Simulation summary

[revPBE] hexagonal close-packed platinum: density of states within about 0.2 eV of the Fermi level = 1.924 states/eV per atom, mean Fermi velocity = 3.686 10⁵ m/s
[r2SCAN meta-GGA] orthorhombic molybdenum nickel boride: density of states within about 0.2 eV of the Fermi level = 0.339 states/eV per atom
[LDA (VWN)] 1T-vanadium(IV) sulfide [No. 164], two-dimensional structure, 4 layers: density of states within about 0.2 eV of the Fermi level = 0.735 states/eV per atom
[r2SCAN meta-GGA] rock-salt ScSe [Fm-3m]: density of states within about 0.2 eV of the Fermi level = 0.566 states/eV per atom, mean Fermi velocity = 6.978 10⁵ m/s
[DFT (PBEsol)] YAlGe [No. 63], (010) surface, 5.2 Å film (remark: doubtful): density of states within about 0.2 eV of the Fermi level = 0.397 states/eV per atom
[DFT-LDA] ordered RhSi0.5Ge0.5 [No. 26], (010) surface, 19.3 Å film: density of states within about 0.2 eV of the Fermi level = 0.351 states/eV per atom
[PBEsol+SOC] indium metal [No. 194] (remark: doubtful): density of states within about 0.2 eV of the Fermi level = 0.451 states/eV per atom, mean Fermi velocity = 10.35 10⁵ m/s
[WC] Pb3Si2C3 [No. 156], two-dimensional structure, 2 layers: density of states within about 0.2 eV of the Fermi level = 0.201 states/eV per atom
[DFT (PBE)] InSn [No. 123], (110) surface, 7.0 Å film: density of states within about 0.2 eV of the Fermi level = 0.471 states/eV per atom
[DFT (PBE)] ditantalum carbide, film with its surfaces parallel to the (10-10) planes, about 11 Å thick: density of states within about 0.2 eV of the Fermi level = 0.690 states/eV per atom
[DFT (PBEsol)] YRu2P2 [I4/mmm], (100) surface, 6.0 Å film: density of states within about 0.2 eV of the Fermi level = 0.577 states/eV per atom
[DFT-LDA] Co2NiSi6 [No. 139], (100) surface, 3.8 Å film (remark: doubtful: the cell's symmetry or starting geometry may have kept it from a lower structure): density of states within about 0.2 eV of the Fermi level = 0.482 states/eV per atom
[r2SCAN meta-GGA] dititanium monoxide, film with its surfaces parallel to the (10-11) planes, about 11 Å thick, with Ni for the outermost Ti: density of states within about 0.2 eV of the Fermi level = 0.630 states/eV per atom
[DFT-LDA] B2 YIr [Pm-3m], (110) surface, 14.3 Å film (remark: doubtful): density of states within about 0.2 eV of the Fermi level = 0.588 states/eV per atom
[r2SCAN+rVV10] Pt3NiSi4 [No. 11], (010) surface, 5.3 Å film: density of states within about 0.2 eV of the Fermi level = 0.422 states/eV per atom
[DFT (PBE)] CoRh [No. 123], (110) surface, 3.8 Å film (remark: doubtful): density of states within about 0.2 eV of the Fermi level = 1.728 states/eV per atom, spin polarisation near the Fermi level = -23.85 %, largest spin moment on one atom = 1.845 μB
[RPBE] hcp cadmium metal, (0001) surface, 7.9 Å film (remark: doubtful): density of states within about 0.2 eV of the Fermi level = 0.348 states/eV per atom
[r2SCAN meta-GGA] WC-type NbN [P-6m2], (11-20) surface, 4.4 Å film: density of states within about 0.2 eV of the Fermi level = 0.790 states/eV per atom
[DFT (PBE)] NiFe [R-3m], (11-20) surface, 7.4 Å film: density of states within about 0.2 eV of the Fermi level = 1.048 states/eV per atom, spin polarisation near the Fermi level = -62.17 %, largest spin moment on one atom = 3.047 μB
[WC] L12 Au3Cu (remark: doubtful): density of states within about 0.2 eV of the Fermi level = 0.331 states/eV per atom
[DFT (PBEsol)] ZrMn2 Laves phase, (10-10) surface, 4.2 Å film: density of states within about 0.2 eV of the Fermi level = 1.387 states/eV per atom, spin polarisation near the Fermi level = -7.33 %, largest spin moment on one atom = 3.145 μB
[DFT (PBEsol)] TaGa3, film with its surfaces parallel to the (100) planes, about 10 Å thick: density of states within about 0.2 eV of the Fermi level = 0.430 states/eV per atom
[DFT-LDA] Ru3Rh4 [No. 12], (100) surface, 4.5 Å film: density of states within about 0.2 eV of the Fermi level = 1.618 states/eV per atom
[DFT (PBEsol)] TaW, (100) film, about 10 Å thick, with Mo for the outermost Ta (remark: doubtful): density of states within about 0.2 eV of the Fermi level = 1.496 states/eV per atom
[DFT-LDA] SnSi2CGe2 [No. 44], (010) surface, 5.8 Å film: density of states within about 0.2 eV of the Fermi level = 0.336 states/eV per atom
[WC] beta-elemental tin [No. 141], (101) surface, 14.2 Å film: density of states within about 0.2 eV of the Fermi level = 0.486 states/eV per atom
[DFT (PBE)] rutile WO2 [P42/mnm]: density of states within about 0.2 eV of the Fermi level = 0.249 states/eV per atom
[r2SCAN meta-GGA] MnP-type palladium monosilicide, (010) surface, 3.5 Å film: density of states within about 0.2 eV of the Fermi level = 0.469 states/eV per atom
[DFT (PBE)] cubic zirconium mononitride, (110) surface, 4.8 Å film: density of states within about 0.2 eV of the Fermi level = 0.588 states/eV per atom
[PW91] YSc2N3 [P-3m1], (10-10) surface, 8.5 Å film: density of states within about 0.2 eV of the Fermi level = 0.289 states/eV per atom
[AM05] L11 NiCu [No. 166], (10-10) surface, 5.7 Å film: density of states within about 0.2 eV of the Fermi level = 1.212 states/eV per atom, spin polarisation near the Fermi level = -56.94 %, largest spin moment on one atom = 0.570 μB
[DFT (PBE)] AuCd-type MoIr, (100) surface, 8.9 Å film: density of states within about 0.2 eV of the Fermi level = 0.899 states/eV per atom